Calculated properties

We ran GGA-PBEsol on a freestanding sheet of ScGe2SbSe5 (biaxial in-plane strain ε = +1.5%) and found that its average nearest-neighbor distance is 2.744 angstrom, its distance between the outermost atomic planes is 12.79 angstrom, its shortest Se–X distance (X in the first shell) is 2.616 angstrom and its longest center-to-vertex distance in the Se coordination polyhedron is 2.983 angstrom.

When B3As2Sb (space group Imm2) (using the B3P2Sb cell parameters) is calculated with GGA-PBE, the average nearest-neighbor distance is 2.032 angstrom and the ⟨d_NN⟩ (As site, 4-fold coordination) is 2.020 angstrom.

When ordered Ba0.5Sr0.5HfO3 (space group P4/mmm) (strained +6.75% in shear between [001] and [110]) is calculated with r2SCAN meta-GGA, the average nearest-neighbor distance is 2.219 angstrom, the shortest O–X distance (X in the first shell) is 2.042 angstrom and the longest center-to-vertex distance in the O coordination polyhedron is 2.095 angstrom.

When the barium hafnium oxide BaHf3O6 (space group R32) (using the BaTi3O6 cell parameters) is calculated with GGA-PBEsol, the average nearest-neighbor distance is 2.042 angstrom and the first-shell ⟨d⟩ at the Hf site is 2.010 angstrom.

When PbMgSSe (space group P-6m2) (on the lattice of PbCdSSe) is calculated with PBE+D3(BJ), the average nearest-neighbor distance is 2.588 angstrom and the ⟨d_NN⟩ (Mg site, 4-fold coordination) is 2.682 angstrom.

When CrN (space group I4/mmm) (+1.2% shear strain between [100] and [001]) is calculated with GGA-PBEsol, the average nearest-neighbor distance is 2.031 angstrom, the shortest N–X distance (X in the first shell) is 2.031 angstrom and the longest center-to-vertex distance in the N coordination polyhedron is 2.039 angstrom.

We ran r2SCAN meta-GGA on the titanium molybdenum carbide TiMoC2 (space group R-3m) (uniaxial ε_[0001] = +2.4%, ε_⊥ = 0) and found that its average nearest-neighbor distance is 2.182 angstrom, its shortest C–X distance (X in the first shell) is 2.178 angstrom and its longest center-to-vertex distance in the C coordination polyhedron is 2.196 angstrom.

When GaAl2BAs4 (space group Cm) (uniaxial ε_[100] = +2.4%, ε_⊥ = 0) is calculated with r2SCAN meta-GGA, the average nearest-neighbor distance is 2.299 angstrom, the shortest As–X distance (X in the first shell) is 2.172 angstrom and the longest center-to-vertex distance in the As coordination polyhedron is 2.520 angstrom.

When Li8GeO6 (space group R-3) ((0001)-plane biaxial strain: +1.6%, cell clamped out of plane) is calculated with GGA-PBEsol, the average nearest-neighbor distance is 1.937 angstrom, the shortest Ge–X distance (X in the first shell) is 1.969 angstrom and the longest center-to-vertex distance in the Ge coordination polyhedron is 1.969 angstrom.

We ran DFT-LDA on Ti4VCrC4 (space group C2/m) (-3.6% biaxial strain in the (001) plane, other dimensions held) and found that its average nearest-neighbor distance is 2.010 angstrom, its shortest C–X distance (X in the first shell) is 2.008 angstrom and its longest center-to-vertex distance in the C coordination polyhedron is 2.025 angstrom.

We ran GGA-PBEsol on a freestanding sheet of InGaSTe2 and found that its average nearest-neighbor distance is 2.718 angstrom, its distance between the outermost atomic planes is 6.717 angstrom, its lattice constant a is 3.879 angstrom and its ⟨d_NN⟩ (Ga site, 3-fold coordination) is 2.462 angstrom.

When Ga2NSb (space group P3m1) (using the Ga2NAs cell parameters) is calculated with GGA-PBE, the average nearest-neighbor distance is 2.164 angstrom and the ⟨d_NN⟩ (Sb site, 4-fold coordination) is 2.516 angstrom.

When SnSb (space group Pmna) (-3% biaxial strain in the (001) plane, other dimensions held) is calculated with GGA-PBEsol, the average nearest-neighbor distance is 2.969 angstrom, the shortest Sn–X distance (X in the first shell) is 2.945 angstrom and the longest center-to-vertex distance in the Sn coordination polyhedron is 3.131 angstrom.

When HfSnSi2O8 (space group I-4m2) ((001)-plane biaxial strain: -1.5%, cell clamped out of plane) is calculated with GGA-PBEsol, the average nearest-neighbor distance is 1.699 angstrom, the shortest Hf–X distance (X in the first shell) is 2.057 angstrom and the longest center-to-vertex distance in the Hf coordination polyhedron is 2.241 angstrom.

When YGe2TaO6 (space group Fm-3m) (using the TiGe2TaO6 cell parameters) is calculated with GGA-PBEsol, the average nearest-neighbor distance is 2.076 angstrom and the ⟨d_NN⟩ (Y site, 6-fold coordination) is 2.028 angstrom.

When Ga5SbP4As2 (space group Cm) (using the Ga5AlP4As2 cell parameters) is calculated with GGA-PBEsol, the average nearest-neighbor distance is 2.365 angstrom and the ⟨d_NN⟩ (Sb site, 4-fold coordination) is 2.671 angstrom.

We ran GGA-PBEsol on the calcium titanium tin oxide Ca2TiSnO6 (space group Fm-3m) (using the Sr2TiSnO6 cell parameters) and found that its average nearest-neighbor distance is 2.123 angstrom and its ⟨d_NN⟩ (Ca site, 12-fold coordination) is 2.812 angstrom.

We ran GGA-PBEsol on the strontium lead tin oxide Sr2PbSnO6 (space group P4/mmm) (using the Ba2PbSnO6 cell parameters) and found that its average nearest-neighbor distance is 2.256 angstrom and its ⟨d_NN⟩ (Sr site, 12-fold coordination) is 2.980 angstrom.

We ran r2SCAN meta-GGA on ordered Hf0.5Ti0.5VSi4 (space group Cm) ((001)-plane biaxial strain: +1%, cell clamped out of plane) and found that its average nearest-neighbor distance is 2.483 angstrom, its shortest Si–X distance (X in the first shell) is 2.371 angstrom and its longest center-to-vertex distance in the Si coordination polyhedron is 3.256 angstrom.

We ran GGA-PBE on a freestanding sheet of Ga2SeTe2 (using the Sb2SeTe2 cell parameters) and found that its average nearest-neighbor distance is 2.816 angstrom, its distance between the outermost atomic planes is 6.072 angstrom and its ⟨d_NN⟩ (Ga site, 6-fold coordination) is 2.881 angstrom.

When Ni4As3Bi (space group Pmm2) (uniaxial ε_[100] = -1.5%, ε_⊥ = 0) is calculated with GGA-PBE, the average nearest-neighbor distance is 2.449 angstrom, the shortest As–X distance (X in the first shell) is 2.391 angstrom and the longest center-to-vertex distance in the As coordination polyhedron is 2.745 angstrom.

When a freestanding sheet of ordered TiS0.25Se0.25Te1.5 is calculated with PBE+D3(BJ), the average nearest-neighbor distance is 2.610 angstrom, the distance between the outermost atomic planes is 10.12 angstrom, the lattice constant a is 3.606 angstrom, the b lattice parameter is 6.253 angstrom and the ⟨d_NN⟩ (Ti site, 8-fold coordination) is 2.890 angstrom.

When Na6Se2O8FCl (space group Fm-3m) (using the Na6S2O8FCl cell parameters) is calculated with GGA-PBEsol, the average nearest-neighbor distance is 1.945 angstrom and the ⟨d_NN⟩ (Se site, 4-fold coordination) is 1.651 angstrom.

When ordered LiTa0.5Nb0.5O3 (space group R3) (strained +1.12% in shear between [11-20] and [0001]) is calculated with GGA-PBEsol, the average nearest-neighbor distance is 1.928 angstrom, the shortest Nb–X distance (X in the first shell) is 1.892 angstrom and the longest center-to-vertex distance in the Nb coordination polyhedron is 2.101 angstrom.

We ran GGA-PBEsol on ordered Ge0.125Si0.875 (space group R3) (strained +3.38% in shear between [1-100] and [0001]) and found that its average nearest-neighbor distance is 2.354 angstrom, its shortest Ge–X distance (X in the first shell) is 2.406 angstrom and its longest center-to-vertex distance in the Ge coordination polyhedron is 2.430 angstrom.

When the niobium tungsten molybdenum sulfide NbWMo2S8 (space group Pmm2) (uniaxial ε_[100] = -3%, ε_⊥ = 0) is calculated with PBE+D3(BJ), the average nearest-neighbor distance is 2.397 angstrom, the shortest Nb–X distance (X in the first shell) is 2.422 angstrom and the longest center-to-vertex distance in the Nb coordination polyhedron is 2.450 angstrom.

When the barium lead titanium oxide BaPbTi2O6 (space group P4mm) (using the SrPbTi2O6 cell parameters) is calculated with GGA-PBEsol, the average nearest-neighbor distance is 2.052 angstrom and the ⟨d_NN⟩ (Ba site, 12-fold coordination) is 2.781 angstrom.

When intermetallic Cu2AuAl (space group F-43m) (using the Cu2AuSn cell parameters) is calculated with GGA-PBEsol, the average nearest-neighbor distance is 2.733 angstrom and the ⟨d_NN⟩ (Al site, 8-fold coordination) is 2.733 angstrom.

We ran GGA-PBEsol on intermetallic GdPt4In (space group F-43m) ((001)-plane biaxial strain: +1.5%, cell clamped out of plane) and found that its average nearest-neighbor distance is 2.834 angstrom, its shortest Gd–X distance (X in the first shell) is 3.144 angstrom and its longest center-to-vertex distance in the Gd coordination polyhedron is 3.304 angstrom.

When YGaBN3 (space group Cm) (using the InGaBN3 cell parameters) is calculated with GGA-PBEsol, the average nearest-neighbor distance is 1.735 angstrom and the ⟨d_NN⟩ (Y site, 4-fold coordination) is 2.217 angstrom.

When the tantalum molybdenum sulfide TaMoS4 (space group P-6m2) (strained +1.5% in shear between [1-100] and [11-20]) is calculated with PBE+D3(BJ), the average nearest-neighbor distance is 2.427 angstrom, the shortest Mo–X distance (X in the first shell) is 2.409 angstrom and the longest center-to-vertex distance in the Mo coordination polyhedron is 2.421 angstrom.

When the zirconium vanadium silicide ZrVSi2 (space group Pmmm) (using the ZrHfSi2 cell parameters) is calculated with GGA-PBE, the average nearest-neighbor distance is 2.728 angstrom and the ⟨d_NN⟩ (V site, 12-fold coordination) is 2.972 angstrom.